Computed values

At the r2SCAN ΔSCF on r2SCAN+rVV10 geometries level, an I atom (in BI; bonded to B) of reacted BI3 (split into BI (on Cu) and 2 × I (on Cu)) on clean Cu(111) (areal coverage of 1.14 per square nanometer) (remark: its lab check passed, but had no case like this; other products may be lower) shows an E_B(I 3d5/2) (E_F = 0, calibrated to one experimental line) of 619.58 eV.